First-principles data

monoclinic ordered Sn0.5Ge0.25Si0.25O2 in Pm, +1.5% equibiaxial strain in (001), other strain components zero by PBE+D3(BJ) → m_h* (harmonic average over directions) 1.694 m₀, E(ε) − E(0) 6.417 meV per atom, average in-plane stress (σ_xx + σ_yy)/2 (tensile > 0) 6.207 GPa
trigonal ordered Cd0.5Zn0.5S0.75Se0.25 in P3m1 by LDA → m_h* (harmonic average over directions) 0.315 m₀
orthorhombic Cd2ZnF6 in Immm, pressurized to 3 GPa by PBEsol (remark: doubtful) → m_h* (harmonic average over directions) 3.313 m₀
orthorhombic ZrSi2O6 in C222, pressurized to 1.5 GPa by PBEsol (remark: doubtful) → m_h* (harmonic average over directions) 1.925 m₀